Calculated properties

At the HSE06+D3 level, CsGaBr<sub>3</sub> (space group #225) shows a cell volume per atom of 32.4 A^3/atom.
At the r²SCAN+rVV10 level, Si<sub>2</sub>Se<sub>3</sub>S (space group #24) shows a cell volume per atom of 23.7 A^3/atom.
According to DFT (r2SCAN), Fe<sub>6</sub>Ga (space group #166) has an incompressibility of 171 GPa.
According to DFT (r2SCAN), Ta<sub>3</sub>V<sub>4</sub>C<sub>5</sub>As<sub>3</sub> (space group #156) has a cell volume per atom of 12.9 A^3/atom.
At the r²SCAN+rVV10 level, CaTaN2 (space group R-3m) shows a density of 8.67 g/cm3, an E<sub>coh</sub> of 6.54 eV/atom and a DOS(E<sub>F</sub>) of 0.301 per eV per atom.
According to DFT (r2SCAN), In<sub>2</sub>TiO<sub>3</sub> (space group #62) has a shear modulus μ of 18 GPa and a Young's modulus of 47 GPa.
According to DFT (r2SCAN), BaMg<sub>2</sub>Al<sub>2</sub>N<sub>4</sub> (space group #83) has a density of 4.26 g/cm3, an energy relative to the most stable decomposition products of -11 meV/atom and an E<sub>coh</sub> of 4.75 eV/atom.
According to DFT (r2SCAN), the (21-31) Gd<sub>3</sub>YO<sub>6</sub> surface (space group #148) has a surface energy of 1.23 J/m².
At the DFT (r2SCAN) level, Ag<sub>2</sub>S (space group #227) shows a shear modulus μ of 11 GPa and a Young's modulus of 32 GPa.
According to DFT (r2SCAN), TmCu3I3Cl3 (space group P31m) has a density of 4.75 g/cm3 and an energy relative to the most stable decomposition products of 92 meV/atom.
According to DFT (r2SCAN), Ca2MgTeSe2 (space group Immm) has a cell volume per atom of 26.1 A^3/atom.
According to hybrid DFT (HSE06), Li<sub>6</sub>InN<sub>3</sub> (space group #12) has a calculated E<sub>g</sub> of 2.61 eV.